DFT results

crystal	symmetry	theory	remark	E_form [eV/atom]
Hg3MgSe4	#160	vdW-DF3-opt1	-	-0.42
MgTiF6	Fm-3m	mBEEF	-	-3.75
Cs2Al2SeS3	#6	r2SCAN+D4	doubtful: it includes the strain energy of another functional's geometry	-1.51
MgCd2S3	Immm	DFT-PBEsol	-	-0.85